Computed values

r2SCAN+rVV10 gives a (1 0 2)-oriented In3GaP4 surface (I-42m, No. 121) a surface energy per unit area of 0.88 J/m².
r2SCAN+rVV10 gives a (1 0 0)-oriented MgGa2GeN4 surface (Pmn21, No. 31) a surface energy per unit area of 2.15 J/m².
DFT (r2SCAN) predicts that the (2-15) surface of Cd8Al8Sb8Te7Se (P1) has a surface energy per unit area of 0.43 J/m².
DFT (r2SCAN) gives a (1 0 1)-oriented Li2TaO3 surface (Immm, No. 71) a surface energy per unit area of 0.99 J/m².